a-MoO3 with 4.1 OH/nm² (Mo native oxide model), reaction O-H* + Ru(EtCp)2 → O-Ru(EtCp)* + EtCpH (Ru(EtCp)2 = bis(ethylcyclopentadienyl)ruthenium) at a full inhibitor layer of acetic acid (bound by AcOH + OH* → C2H3O2* + H2O; 4.1 per nm²), less one molecule per cell,, 1.46 nm² cell by rev-vdW-DF2//r²SCAN+rVV10 (remark: not checked against measurements; a structure isn't fully relaxed; one patch of a glass that a learned potential made; the reference layer relaxed to a lower form) -> reaction energy (from the separated reactants to the adsorbed products) 0.01 eV, reaction energy (from the separated reactants to the separated products) 1.54 eV
bare (110) face of tungsten, reaction C6H5* + H2 → C6H6 + H* at a full inhibitor layer of C6H6 (bound by C6H6 → C6H5* + ½ H2; 2.7 per nm²), 1.48 nm² cell by optB88-vdW//r²SCAN+rVV10 (remark: r2SCAN+rVV10 missed its lab check on layers' densities and losses; a lower path may exist; the saddle may be that of another motion) -> activation barrier (from the adsorbed state) 0.57 eV, transition-state energy (relative to the separated reactants) 0.48 eV, largest barrier from a minimum on the path itself 1.05 eV
amorphous HfO2 surface with an OH density of 6.7 nm⁻², reaction O-H* + ZnEt2 → O-ZnEt* + C2H6 (ZnEt2 = diethylzinc), 1.19 nm² cell, gas at 10 Pa by transition-state theory on rev-vdW-DF2//r²SCAN+rVV10 (remark: this method missed its lab check on sticking probabilities; one patch of a glass that a learned potential made) -> Arrhenius activation energy of the reaction from the adsorbed state (250 °C) 0.47 eV, log10 of the rate constant of the reaction from the adsorbed state in s⁻¹ (250 °C) 7.5, log10 of the reverse rate constant in s⁻¹ (250 °C) -2.6, log10 of the reaction probability per collision (250 °C) -3.4
bare TiN(100), reaction [C8H17O3P]H* + MoCl5 → [C8H17O3P]MoCl4* + HCl at a full inhibitor layer of octylphosphonic acid (bound by OctPO3H2 → PC8H18O3* + ½ H2; 5.0 per nm²), 1.78 nm² cell, gas at 10 Pa by transition-state theory on optB88-vdW//r²SCAN+rVV10 (remark: not checked against measurements; with estimated vibrations) -> Arrhenius activation energy of desorption of the gaseous product (400 °C) 0.65 eV, log10 of the rate constant of desorption of the gaseous product in s⁻¹ (400 °C) 11.8
disordered RuO2 layer on Ru(0001), with 3.8 OH per nm² (a model of ruthenium's native oxide), reaction O-H* + Mo(NtBu)2(NMe2)2 → O-Mo(NtBu)2(NMe2)* + HNMe2 (Mo(NtBu)2(NMe2)2 = bis(tert-butylimido)bis(dimethylamido)molybdenum), 1.57 nm² cell by optB88-vdW//r²SCAN+rVV10 (remark: not checked against measurements; its electronic state is in doubt; one patch of a glass that a learned potential made) -> reaction energy (from the separated reactants to the adsorbed products) -2.91 eV, reaction energy (from the separated reactants to the separated products) -2.19 eV, desorption energy of the gaseous product 0.72 eV
amorphous SiO2 surface with an OH density of 4.1 nm⁻², reaction O-[C3H9Si]* + SiH2I2 → O-SiH2I* + [C3H9Si]I at a full inhibitor layer of (dimethylamino)trimethylsilane (bound by SiMe3(NMe2) + H* → SiC3H9* + C2H7N; 2.8 per nm²), less one molecule per cell,, 1.45 nm² cell by rev-vdW-DF2//r²SCAN+rVV10 (remark: not checked against measurements; one patch of a glass that a learned potential made; the slab has a lower form) -> transition-state energy (relative to the separated reactants) 1.81 eV, activation barrier (from the adsorbed state) 2.29 eV, reaction energy (from the separated reactants to the adsorbed products) -0.06 eV, reaction energy (from the separated reactants to the separated products) 0.14 eV
bare (10-10) face of ruthenium, reaction MoF6 → MoF5* + F*, 0.92 nm² cell by RPBE//r²SCAN+rVV10 (remark: r2SCAN+rVV10 missed its lab check on barriers; its electronic state is in doubt; r2SCAN+rVV10's magnetism here may be an artefact) -> activation barrier (from the adsorbed state) 0.02 eV, transition-state energy (relative to the separated reactants) -1.12 eV
amorphous WO3 with 4.1 OH per nm² (a model of tungsten's native oxide), carrying the product of O-H* + Ru(acac)2(CO)2 → O-Ru(acac)(CO)2* + Hacac, reaction Ru(acac)(CO)2* + H2 → RuH(CO)2* + Hacac, 1.46 nm² cell, gas at 10 Pa by transition-state theory on optB88-vdW//r²SCAN+rVV10 (remark: not checked against measurements; a lower path may exist; one patch of a glass that a learned potential made; the precursor's own reaction is doubtful) -> log10 of the net rate per site in s⁻¹, ignoring competing reactions (150 °C) -15.6, log10 of the net rate per site in s⁻¹, ignoring competing reactions (250 °C) -12.2, log10 of the net rate per site in s⁻¹, ignoring competing reactions (350 °C) -9.9, log10 of the net rate per site in s⁻¹, ignoring competing reactions (450 °C) -8.2
amorphous Al2O3 with 7.2 OH per nm², reaction MoCl5 → MoCl4* + Cl* at a full inhibitor layer of benzoic acid (bound by PhCOOH + OH* → C7H5O2* + H2O; 4.5 per nm²), 1.11 nm² cell, gas at 10 Pa by transition-state theory on optB88-vdW//r²SCAN+rVV10 (remark: not checked against measurements; from a constrained structure, not a true saddle; one patch of a glass that a learned potential made; the final products' energy is unknown; the slab has a lower form; with estimated vibrations) -> log10 of the net rate per site in s⁻¹, ignoring competing reactions (250 °C) -44.3, log10 of the net rate per site in s⁻¹, ignoring competing reactions (400 °C) -35.0, log10 of the net rate per site in s⁻¹, ignoring competing reactions (550 °C) -29.0
bare (111) face of copper, reaction [C2H2N3]* + Ru(tmm)(CO)3 → [C2H2N3]Ru(tmm)(CO)2* + CO (Ru(tmm)(CO)3 = tricarbonyl(trimethylenemethane)ruthenium) at a full inhibitor layer of 1,2,4-triazole (bound by triazole → C2H2N3* + ½ H2; 5.4 per nm²), less one molecule per cell,, 1.48 nm² cell by optB88-vdW//r²SCAN+rVV10 (remark: not checked against measurements) -> reaction energy (from the separated reactants to the adsorbed products) 0.06 eV, reaction energy (from the separated reactants to the separated products) 0.36 eV
(110) face of molybdenum with a half monolayer of atomic oxygen adsorbed in threefold hollow positions (2×1 periodicity), reaction MoCl5 → MoCl4* + Cl* at a full inhibitor layer of butanethiol (bound by BuSH → C4H9S* + ½ H2; 5.0 per nm²), 1.82 nm² cell by optB88-vdW//r²SCAN+rVV10 (remark: not checked against measurements; from a constrained structure, not a true saddle; the adsorbed precursor is ionized, so this holds only at about one per cell) -> activation barrier (from the adsorbed state) 2.96 eV
bare (111) face of iridium, reaction RuCp2 → C10H9Ru* + H* (by C-H scission; RuCp2 = bis(cyclopentadienyl)ruthenium), 1.02 nm² cell, gas at 10 Pa by transition-state theory on rev-vdW-DF2//r²SCAN+rVV10 (remark: this method missed its lab check on sticking probabilities; a higher saddle may lie on the way; crowded by its periodic images; the adsorbed molecule has a nearly broken bond) -> Arrhenius activation energy of the reaction from the adsorbed state (250 °C) 1.19 eV, log10 of the rate constant of the reaction from the adsorbed state in s⁻¹ (250 °C) 1.7
Cu native-oxide surrogate, Cu2O(100) with 5.6 bridging OH per square nanometer, reaction O-H* + HfCl4 → O-HfCl3* + HCl at a full inhibitor layer of bis(dimethylamino)dimethylsilane (bound by SiMe2(NMe2)2 + H* → SiC4H12N* + C2H7N; 1.4 per nm²), less one molecule per cell,, 1.43 nm² cell, gas at 10 Pa by transition-state theory on rev-vdW-DF2//r²SCAN+rVV10 (remark: not checked against measurements; from a constrained structure, not a true saddle; the true top may be higher; with estimated vibrations) -> Arrhenius activation energy of the reaction from the adsorbed state (250 °C) 0.59 eV, log10 of the rate constant of the reaction from the adsorbed state in s⁻¹ (250 °C) 7.4, log10 of the reaction probability per collision (250 °C) 0.0
bare Cu(110) versus amorphous HfO2 with 6.7 OH per nm², initial uptake of MoO2Cl2 with no inhibitor, precursor at 10 Pa by transition-state theory on r²SCAN+rVV10 (no better than guessing on published processes) (remark: this method missed its lab check on sticking probabilities; first steps on ideal surfaces, not a film's selectivity; one patch of a glass that a learned potential made; this approach missed its lab check on selectivity; uptake on Cu(110) may be too high) -> log10 of the uptake rate on Cu(110) over that on HfO2 (250 °C) 0.0, log10 of the uptake rate on Cu(110) over that on HfO2 (400 °C) 0.0, log10 of the uptake rate on Cu(110) over that on HfO2 (550 °C) 0.0
(0001) surface of wurtzite CoO bearing 5.7 bridging OH groups per square nanometre, representing cobalt native oxide, reaction O-H* + MoO2Cl2 → O-MoO2Cl* + HCl at a full inhibitor layer of butylphosphonic acid (bound by BuPO3H2 → PC4H10O3* + H*; 2.8 per nm²), 1.40 nm² cell, gas at 10 Pa by transition-state theory on HSE06-D3(BJ)//r²SCAN+rVV10 (remark: not checked against measurements; an unconfirmed saddle; its electronic state is in doubt; other bonds change too; with estimated vibrations) -> log10 of the reverse rate constant in s⁻¹ (400 °C) 7.0
bare TiC(100), reaction Hf(NMe2)4 → C8H23HfN4* + H* (by C-H scission; Hf(NMe2)4 = tetrakis(dimethylamido)hafnium) at a full inhibitor layer of butanethiol (bound by BuSH → C4H9S* + H*; 2.5 per nm²), less one molecule per cell,, 1.21 nm² cell, gas at 10 Pa by transition-state theory on rev-vdW-DF2//r²SCAN+rVV10 (remark: not checked against measurements; crowded by its periodic images; the product can fall back, so it assumes a further step that takes 1 s; with estimated vibrations) -> log10 of the net rate per site in s⁻¹, ignoring competing reactions (150 °C) -24.1, log10 of the net rate per site in s⁻¹, ignoring competing reactions (250 °C) -21.1, log10 of the net rate per site in s⁻¹, ignoring competing reactions (350 °C) -20.7
amorphous Si3N4 with 4.3 NH2 and 4.3 NH per nm², carrying the product of RuCpEt(CO)2 → RuC9H10O2* (with new covalent bonds), reaction Ru(C5H5)Et(CO)2* + H2 → RuHEt(CO)2* + CpH, 1.16 nm² cell, gas at 10 Pa by transition-state theory on rev-vdW-DF2//r²SCAN+rVV10 (remark: not checked against measurements; its edge-sharing tetrahedra may be unusually reactive; one patch of a glass that a learned potential made; the reference surface relaxed to a lower form; the slab has a lower form) -> log10 of the net rate per site in s⁻¹, ignoring competing reactions (150 °C) -16.8, log10 of the net rate per site in s⁻¹, ignoring competing reactions (250 °C) -13.0, log10 of the net rate per site in s⁻¹, ignoring competing reactions (350 °C) -10.4, log10 of the net rate per site in s⁻¹, ignoring competing reactions (450 °C) -8.5
bare Co(0001), bis(cyclopentadienyl)dimethylhafnium adsorbed, 0.84 nm² cell by rev-vdW-DF2//r²SCAN+rVV10 (remark: this method missed its lab check on desorption) -> molecular adsorption energy (negative if bound) -1.01 eV